Simulation summary

According to rev-vdW-DF2//r²SCAN+rVV10, the etch step H(g) → H (on its neighbour Si), with none of the surface's bonds parted (the first reaction of H• near the Si-Si back bond of (*Si)3SiCl) on Si(111), with one Cl on each top Si atom (1.15 nm² cell) (remark: not checked against measurements) has an adsorption energy before reaction (negative if bound) of -0.06 eV and a reaction energy (from the separated reactants to the product) of -0.51 eV.
According to HSE06-D3(BJ)//r²SCAN+rVV10 with a CCSD(T) cluster correction, the etch step (*NH)2(*O)SiF + HCl(g) → (*NH)2SiClF + *OH (HCl breaking the Si-O back bond; NH in place of two of the site's O neighbours) on hydroxylated α-cristobalite SiO<sub>2</sub>(101) (4.9 OH/nm², single silanols) (1.63 nm² cell) (remark: not checked against measurements) has an adsorption energy before reaction (negative if bound) of -0.48 eV and a reaction energy (from the separated reactants to the product) of 0.53 eV.